Computed values

S1 Se3 Zn4 (I-42m), +2% strain applied along the [001] axis
functional: DFT-PBEsol
calculated band gap: 1.36 eV